Within transition-state theory on PBEsol with r²SCAN+rVV10's prefactor, a Zr monomer on Cu(110) (remark: the same calculation in r2SCAN+rVV10 missed its lab check on barriers; the adatom is metastable, as it's lower once it enters or rearranges the surface; only a scale, as the barrier is under 3 kT) is found to have a per-path rate constant for hopping in the lowest-barrier direction at 25 °C of 5e+11 s⁻¹, a per-path rate constant for hopping in the lowest-barrier direction at 100 °C of 6.4e+11 s⁻¹, a per-path rate constant for hopping in the lowest-barrier direction at 250 °C of 8.5e+11 s⁻¹ and a per-path rate constant for hopping in the lowest-barrier direction at 400 °C of 1e+12 s⁻¹.

Within transition-state theory on PBEsol with r²SCAN+rVV10's prefactor, a Bi monomer on Al(111) (remark: the same calculation in r2SCAN+rVV10 missed its lab check on barriers; only a scale, as the barrier is under 3 kT) is found to have a per-path rate constant for hopping in the lowest-barrier direction at 400 °C of 8.5e+10 s⁻¹.